compound, system, theory, remark, work function [eV]
moly disilicide, "(210) facet, C11b structure, unreconstructed, vicinal to (110)", r2SCAN+rVV10 on rescaled PBEsol geometries, not checked against measurements, 4.70